Simulation summary

Formula	Case	Method	Remark	Result
Mg diffusion along the bcc Mo Σ3[1-10](111) STGB	-	DFT (r2SCAN)	this method missed its lab check	relative energy of substitutional Mg, referenced to the most stable Mg state there 0.00 eV; relative energy of the substitutional Mg–vacancy pair on Mo sites, referenced to the most stable Mg state there 0.98 eV; relative energy of the Mg interstitial or interstitialcy, referenced to the most stable Mg state there 1.03 eV
interphase-boundary diffusion of Mg along coincidence-matched Rh(111)/O-terminated α-quartz SiO2(0001)	surface cell ratio 13:4, misorientation 13.9°, ε1 = -1.5% and ε2 = -1.5% in SiO2	RPBE	the same calculation in r2SCAN missed its lab check; an idealized interface; a lower state lies just beyond the searched zone	relative energy of substitutional Mg, referenced to the most stable Mg state there 0.00 eV